Calculated properties

According to PBE0-D3(BJ) on r²SCAN+rVV10 geometries, one H2 molecule in a-Al<sub>3</sub>O<sub>3</sub>N (at one supercell's bottleneck, ringed by 5 Al, 1 N and 4 O atoms and centred 1.59 Å from the nearest atom of the empty host, with a closest H–O contact of 1.40 Å) (remark: not checked against measurements; a learned potential made the glass; for the intact gas, which may also react with the glass) has a barrier to permeation (highest point of the easiest path through the glass, relative to the free gas) of 1.81 eV and a barrier to diffusion (highest point of the easiest path through the glass, relative to the lowest site) of 1.83 eV.
According to ωB97M-V without VV10//ωB97X-D3(BJ), gaseous YCl3(SMe2) (name: trichloro(dimethyl sulfide)yttrium) (remark: not checked against measurements) has a mean static electronic polarizability of 18.6 Å³.
According to ωB97M-V//ωB97X-D3(BJ), SiH<sub>2</sub>I<sub>2</sub> + HCOOH → SiHI<sub>2</sub>OCHO + H<sub>2</sub> (gas-phase protonolysis) (remark: this method missed its lab check on activation energies) has an activation enthalpy at 298 K (from separated reactants, singlet path) of 90.3 kJ/mol.
At the RPBE ΔSCF on r²SCAN+rVV10 geometries level, a Cl atom (in Cl3MoO; bonded to Mo, and to 3 Mo of the surface) of the adsorbed product of the step MoOCl4 → MoOCl3* + Cl* on adsorbate-free Mo(110) (adsorbed at a surface density of 0.89 × 10¹⁴ per cm²) (remark: its lab check passed, but had no case like this; the product may have lower forms) shows a core-level Cl 2p3/2 binding energy (from the Fermi level, calibrated to one measured line) of 199.55 eV.
At the DD-r²SCAN level, the (V<sub>N</sub>–B<sub>Al</sub>) defect complex in 2H-AlN (ground-state configuration in each charge state) (remark: not checked against measurements) shows a relaxation volume (charge 0) of -8.4 Å³, a slope of the formation energy with tensile biaxial strain in the (001) plane (charge 0) of 133 meV/%, a slope of the formation energy with tensile strain under uniaxial stress along [100] (charge 0, minimum over orientations) of 4 meV/% and a slope of the formation energy with tensile strain under uniaxial stress along [100] (charge 0, maximum over orientations) of 135 meV/%.
At the rev-vdW-DF2 level, splitting of chemisorbed N(CH<sub>3</sub>)<sub>2</sub> into adsorbed CH<sub>3</sub>NCH<sub>2</sub> and a hydrogen adatom on Si-terminated C54-type TiSi<sub>2</sub>(111) shows a C-H distance in the transition state (breaking bond) of 1.76 Å, a magnitude of the transition state's imaginary frequency (rigid slab) of 821 cm-1, a net Bader charge on the adsorbate in the transition state of -1.12 e and a zero-point correction to the forward barrier of -0.17 eV.
According to r²SCAN-D4//ωB97X-D3(BJ), the gas-phase ion-pair formation e⁻ + Sn(OtBu)3 → Sn(OtBu)2⁻ + OtBu⁺ (rearranged) + e⁻ (remark: not checked against measurements) has a thermochemical threshold energy at 0 K of 6.66 eV.
According to PBEsol (partly with r²SCAN force constants) + T-matrix and Boltzmann transport, Er on Mg's site in MgO in Fm-3m (charge +1, no free-carrier scattering, 1e20 defects/cm³) (remark: the same calculation in r2SCAN missed its lab check on dopants that give free carriers) has a mean phonon-defect scattering rate from the mass change alone (2 THz) of 7.9 ns⁻¹, a mean phonon-defect scattering rate from the mass change alone (3 THz) of 270 ns⁻¹, a mean phonon-defect scattering rate from the mass change alone (4 THz) of 240 ns⁻¹, a mean phonon-defect scattering rate from the mass change alone (6 THz) of 48 ns⁻¹, a mean phonon-defect scattering rate from the mass change alone (8 THz) of 25 ns⁻¹ and a mean phonon-defect scattering rate from the mass change alone (12 THz) of 20 ns⁻¹.
At the DD-PBE0 level, O-vacancy defect in a-InGaZnO<sub>4</sub> cooled at 270 K ps⁻¹ (168-atom model no. 8, E<sub>F</sub> = E<sub>CBM</sub>, chemical potential from ½O<sub>2</sub>) (remark: a learned potential made the glass; not checked against measurements; corrected for the glass's own relaxation) shows a lowest formation energy plus long-range migration barrier (charge +2) of 4.46 eV.
At the r²SCAN+rVV10 level, the band of the Si-O stretch of OH bonded to Si (mixed with the motion of the slab's own bonds; the lower in wavenumber of 2 such; one mode per cell) at the reacting site after the step O-H* + SiPh(OMe)3 → O-SiPh(OMe)2* + MeOH on SiO<sub>2</sub>(101) (α-cristobalite, 4.9 single silanols/nm²) (cell covering 1.6 square nanometres) (remark: such values missed their lab check in r2SCAN+rVV10; the product may have lower forms) shows a harmonic wavenumber of 955 cm-1 and a harmonic wavenumber with D in place of H of 957 cm-1.
At the transition-state theory on RPBE//r²SCAN+rVV10 level, the reaction O-H* + MoO2Cl2 → O-MoO2Cl* + HCl (first ligand exchange) on hydroxylated β-Ga2O3(010), with 5.8 terminal OH and 5.8 bridging OH per nm² (1.37 nm² cell) (remark: r2SCAN+rVV10 missed its lab check on barriers; a higher saddle may lie on the way) shows a log10 of the rate of crossing the barrier in s⁻¹ (from the gas at 1 Torr, per free site, 300 °C) of -7.1 and a log10 of the rate of crossing the barrier in s⁻¹ (from the gas at 1 Torr, per free site, 400 °C) of -6.0.
According to B2GP-PLYP-D3(BJ)//ωB97X-D3(BJ), the gas-phase dissociative ionization e⁻ + RhCp(CO)(PH3) → Rh(CO)(PH3) + Cp⁺ + 2 e⁻ (remark: not checked against measurements) has a thermochemical threshold energy at 0 K of 12.11 eV.